Calculated properties

1. Rb2ThI6 [Fm-3m]: HSE06 calculated bandgap energy 3.8 eV
2. AgBiI4 [P2/m]: r²SCAN+rVV10 formation energy -0.4 eV/atom
3. Ca6Au2N3Cl [P-3m1]: r²SCAN net magnetic moment μ 0.0 μB/atom
4. Mg4Ni2TiO8 [I4/mmm]: r²SCAN+U net magnetic moment μ 0.0 μB/atom
5. Fe7P [Im-3m]: r²SCAN largest atom-resolved magnetic moment 2.84 μ_B, net magnetization 2.32 T, magnitude of the spin polarisation of the Fermi-level density of states 22 %, FM stabilisation energy against the most favourable competing order 232 meV per magnetic atom
6. RbFe2Cl6 [Fm-3m]: r²SCAN+U+rVV10 cell volume per atom 25 A^3/atom
7. Zr3O4S2 [I4/mmm]: r²SCAN formation energy -3.1 eV/atom
8. CsCdScTe3 [Cmcm]: r²SCAN cell volume per atom 36 A^3/atom
9. YNi2B2 [C2/c]: r²SCAN cell volume per atom 12 A^3/atom
10. VFeP [Pnma]: r²SCAN mass density 6.77 g/cm³, ΔE vs. competing phases -77 meV atom⁻¹, energy of cohesion 4.95 eV/atom, DOS at EF 0.23 per eV per atom
11. NO2Cl [P212121]: r²SCAN+D4 formation energy -0.2 eV/atom
12. CoScN [P4/nmm]: r²SCAN largest atom-resolved magnetic moment 2.11 μ_B, net magnetization 0.00 T, magnitude of the spin polarisation of the Fermi-level density of states 0.0 %, FM stabilisation energy against the most favourable competing order -6.4 meV per magnetic atom
13. Cs13Fe2O5 [P2221]: r²SCAN cell volume per atom 59 A^3/atom
14. Nd2AlO3N [I4mm]: GGA-PBE (remark: 4f moments left out) net magnetic moment μ 0.0 μB/atom
15. CsSbTeO6 [Imma]: GGA-PBEsol formation energy -1.4 eV/atom
16. Pb2MgF6 [P-3]: r²SCAN+rVV10 cell volume per atom 13 A^3/atom